First-principles data

Mg7In (C2/m), neutral In vacancy, 32-atom cell, In-rich
functional: PET-OMat-S (machine-learned potential)
defect formation energy: 1.1 eV

Mg-Pd-In compound MgPd₃In₃ (R-3m), gallium substituting for indium (Ga_In), 1 out of 12
functional: r2SCAN+SOC
remark: doubtful: it includes the strain energy of another functional's geometry
substitution energy: 0.1 eV